First-principles data

Task: estimate the r2SCAN result for an H atom (of a hydroxyl; nearest O at 1.002 and 1.59 Å; its O has Zn at 1.91 Å (which has 4 O), Zn at 1.97 Å (3 O)) at interstitial H (charge -1; as a hydroxyl; nearest metals Zn at 2.4 Å, Zn at 2.5 Å, Zn at 2.7 Å, In at 3.2 Å and Ga at 3.3 Å) in InGaZnO4 (amorphous, low density, 5.53 g/cm³) (remark: such values missed their lab check, which had only other elements; a learned potential made the glass; it may ionize in a larger cell; metals trap two of the electrons, and in HSE06 such forms are almost never as stable as charge +1; includes a lasting rearrangement of the glass).
Answer: quadrupole coupling C_Q of ²H 0.188 MHz and field-gradient asymmetry η 0.06

Q: What does LAK on r²SCAN geometries give for an H atom (of a hydroxyl; nearest O at 0.975 and 2.58 Å; its O has Zn at 1.96 Å (which has 4 O), In at 2.10 Å (5 O)) at interstitial H (charge -1; as a hydroxyl; nearest metals Zn at 2.4 Å, Zn at 2.5 Å, In at 2.5 Å, In at 2.9 Å and In at 3.3 Å) in a-In–Ga–Zn–O with cation ratio In:Ga:Zn = 5:1:3 (remark: such values missed their lab check, which had only other elements; a learned potential made the glass; it may ionize in a larger cell; metals trap two of the electrons, and in HSE06 such forms are almost never as stable as charge +1; includes a lasting rearrangement of the glass)?
A: The quadrupole coupling C_Q of ²H is 0.275 MHz and the field-gradient asymmetry η is 0.04.

Q: What does LAK on r²SCAN geometries give for an H atom (neighbours In at 2.00 Å (which has 4 O), In at 2.01 Å (5 O), In at 2.32 Å (4 O); nearest O at 2.64 and 2.70 Å) at interstitial H (charge -1; as H on metal; nearest metals In at 2.0 Å, In at 2.0 Å, In at 2.3 Å, Zn at 3.0 Å and Zn at 3.0 Å) in a-In–Ga–Zn–O with cation ratio In:Ga:Zn = 4:2:3 (remark: such values missed their lab check, which had only other elements; a learned potential made the glass; usually not the lowest form at this charge; includes a lasting rearrangement of the glass)?
A: The quadrupole coupling C_Q of ²H is 0.041 MHz and the field-gradient asymmetry η is 0.59.

Task: estimate the HSE06 on r²SCAN geometries result for an H atom (of a hydroxyl; nearest O at 0.983 and 1.80 Å; its O has Ga at 1.95 Å (which has 5 O), In at 2.37 Å (4 O), In at 2.39 Å (6 O)) at interstitial H (charge -1; as a hydroxyl; nearest metals Ga at 2.5 Å, In at 2.7 Å, Ga at 2.8 Å, In at 3.1 Å and Ga at 3.3 Å) in a-In-Ga-O (cation ratio In:Ga = 1:1) (remark: such values missed their lab check, which had only other elements; a learned potential made the glass; it may ionize in a larger cell; metals trap two of the electrons, and in HSE06 such forms are almost never as stable as charge +1; includes a lasting rearrangement of the glass).
Answer: quadrupole coupling C_Q of ²H 0.241 MHz and field-gradient asymmetry η 0.04

Q: What does HSE06 on r²SCAN geometries give for an H atom (neighbours Ga at 1.54 Å (which has 3 O); nearest O at 2.44 and 2.52 Å) at interstitial H (charge -1; as H on metal; nearest metals Ga at 1.5 Å, Zn at 2.5 Å, In at 2.5 Å, Ga at 3.0 Å and Zn at 3.4 Å) in amorphous In-Ga-Zn oxide (In:Ga:Zn = 1:3:2) (remark: such values missed their lab check, which had only other elements; a learned potential made the glass; usually not the lowest form at this charge)?
A: The quadrupole coupling C_Q of ²H is 0.082 MHz and the field-gradient asymmetry η is 0.13.

Task: estimate the r2SCAN result for an H atom (of a hydroxyl; nearest O at 0.970 and 1.91 Å; its O has In at 2.08 Å (which has 5 O), In at 2.13 Å (6 O)) at interstitial H (charge +1; as a hydroxyl; nearest metals In at 2.5 Å, In at 2.7 Å, Ga at 2.7 Å, In at 2.8 Å and In at 2.9 Å) in a-In–Ga–Zn–O with cation ratio In:Ga:Zn = 10:1:1 (remark: such values missed their lab check, which had only other elements; a learned potential made the glass; includes a lasting rearrangement of the glass).
Answer: quadrupole coupling C_Q of ²H 0.280 MHz and field-gradient asymmetry η 0.01

Task: estimate the LAK on r²SCAN geometries result for an H atom (neighbours In at 1.77 Å (which has 4 O), In at 2.05 Å (5 O); nearest O at 2.62 and 2.76 Å) at interstitial H (charge -1; as H on metal; nearest metals In at 1.8 Å, In at 2.0 Å, Ga at 3.3 Å, Ga at 3.4 Å and Ga at 3.5 Å) in a-In-Ga-O (cation ratio In:Ga = 3:1) (remark: such values missed their lab check, which had only other elements; a learned potential made the glass; usually not the lowest form at this charge; includes a lasting rearrangement of the glass).
Answer: quadrupole coupling C_Q of ²H 0.058 MHz and field-gradient asymmetry η 0.44

Task: estimate the LAK on r²SCAN geometries result for an H atom (of a hydroxyl; nearest O at 0.978 and 2.03 Å; its O has Zn at 2.03 Å (which has 4 O), Ga at 2.08 Å (5 O), In at 2.51 Å (5 O)) at interstitial H (charge -1; as a hydroxyl; nearest metals Zn at 2.4 Å, Ga at 2.5 Å, Zn at 2.6 Å, In at 2.8 Å and In at 3.0 Å) in a-In–Ga–Zn–O with cation ratio In:Ga:Zn = 5:1:6 (remark: such values missed their lab check, which had only other elements; a learned potential made the glass; it may ionize in a larger cell; metals trap two of the electrons, and in HSE06 such forms are almost never as stable as charge +1).
Answer: quadrupole coupling C_Q of ²H 0.258 MHz and field-gradient asymmetry η 0.03

Q: What does HSE06 on r²SCAN geometries give for an H atom (neighbours Zn at 1.77 Å (which has 3 O), Zn at 1.84 Å (3 O), Zn at 1.84 Å (3 O); nearest O at 2.92 and 2.97 Å) at an O vacancy holding one H (charge +1; as H on metal; the missing O was bonded to 1 Ga and 3 Zn; nearest metals Zn at 1.7 Å, Zn at 1.9 Å, Zn at 2.2 Å, Ga at 2.9 Å and Zn at 2.9 Å) in a-In–Ga–Zn–O with cation ratio In:Ga:Zn = 1:3:6 (remark: such values missed their lab check, which had only other elements; a learned potential made the glass)?
A: The quadrupole coupling C_Q of ²H is -0.043 MHz and the field-gradient asymmetry η is 0.54.

Task: estimate the HSE06 on r²SCAN geometries result for an H atom (of a hydroxyl; nearest O at 0.975 and 2.08 Å; its O has Zn at 2.00 Å (which has 4 O), Ga at 2.01 Å (6 O), In at 2.31 Å (6 O)) at interstitial H (charge -1; as a hydroxyl; nearest metals Ga at 2.4 Å, In at 2.4 Å, Zn at 2.5 Å, Zn at 2.7 Å and In at 3.1 Å) in a-In–Ga–Zn–O with cation ratio In:Ga:Zn = 2:2:1 (remark: such values missed their lab check, which had only other elements; a learned potential made the glass; metals trap two of the electrons, and in HSE06 such forms are almost never as stable as charge +1; includes a lasting rearrangement of the glass).
Answer: quadrupole coupling C_Q of ²H 0.266 MHz and field-gradient asymmetry η 0.02

Task: estimate the r2SCAN result for an H atom (neighbours Zn at 1.64 Å (which has 3 O), Zn at 1.65 Å (3 O); nearest O at 2.65 and 2.74 Å; H at 2.18 Å) at an O vacancy holding two H (charge 0; as two H on metals; the missing O was bonded to 1 In and 3 Zn; nearest metals Zn at 2.1 Å, Zn at 2.1 Å, Zn at 2.3 Å, In at 2.3 Å and Zn at 3.2 Å) in a-In-Zn-O (cation ratio In:Zn = 1:3) (remark: such values missed their lab check, which had only other elements; a learned potential made the glass).
Answer: quadrupole coupling C_Q of ²H 0.074 MHz and field-gradient asymmetry η 0.35

Q: What does r2SCAN give for an H atom (neighbours Zn at 1.82 Å (which has 4 O), In at 1.90 Å (5 O); nearest O at 2.40 and 2.43 Å) at interstitial H (charge -1; as H on metal; nearest metals Zn at 1.8 Å, In at 1.9 Å, In at 2.8 Å, Zn at 3.1 Å and Ga at 3.3 Å) in a-In–Ga–Zn–O with cation ratio In:Ga:Zn = 3:1:2 (remark: such values missed their lab check, which had only other elements; a learned potential made the glass; usually not the lowest form at this charge)?
A: The quadrupole coupling C_Q of ²H is -0.026 MHz and the field-gradient asymmetry η is 0.81.